| Formula | Case | Theory | Remark | Result |
|---|---|---|---|---|
| hydroxylated rutile SnO₂(110) with 4.7 terminal and 4.7 bridging OH per nm² | C atom (in C2H5Zn; bonded to 2 H, C and Zn) of the adsorbed product of the step O-H* + ZnEt2 → O-ZnEt* + C2H6, adsorbate coverage of 0.78 per nm² | HSE06 ΔSCF on r2SCAN+rVV10 geometries | not checked against measurements; the product may have lower forms | ΔEB(C 1s) vs. C bonded to 2 H, C and Zn in the free ZnEt2 molecule -0.70 eV |
| Mo(110) surface with a 1/2 ML (2×1) oxygen overlayer in threefold sites | C atom (bonded to 2 H, N and C; one of 4 alike) of intact adsorbed Hf(NEtMe)4, adsorbate coverage of 0.55 per nm² | PBEsol ΔSCF on r2SCAN+rVV10 geometries | not checked against measurements; at best metastable, as a reacted form is lower | core-level C 1s binding-energy shift (relative to C bonded to 2 H, N and C in gaseous Hf(NEtMe)4, after adding the adsorbate-free surface's work function) -0.83 eV |
| hydroxylated (001) surface of monoclinic ZrO₂ with 7.5 bridging OH groups per nm² | C atom (in C9H24N3Zr; bonded to 2 H, N and C; one of 3 alike) of the adsorbed product of the step O-H* + Zr(NEtMe)4 → O-Zr(NEtMe)3* + HNEtMe, adsorbate coverage of 0.93 per nm² | PBEsol ΔSCF on r2SCAN+rVV10 geometries | not checked against measurements; the product may have lower forms | ΔBE C 1s vs. C bonded to 2 H, N and C in Zr(NEtMe)4(g) -0.38 eV |
| α-cristobalite SiO₂(101) surface with 4.9 single silanol groups per nm² | C atom (bonded to H, 2 C and Sc; C-C 1.42 to 1.43 Å, C-Sc 2.44 Å) of intact adsorbed Sc(MeCp)3, adsorbate coverage of 0.61 per nm² | HSE06 ΔSCF on r2SCAN+rVV10 geometries | not checked against measurements; partly dissociated, with a bond stretched by over 18% | core-level C 1s binding-energy shift (relative to C bonded to H, 2 C and Sc in gaseous Sc(MeCp)3, 1.41, 1.41 and 2.50 Å from its heavy neighbours) -1.08 eV |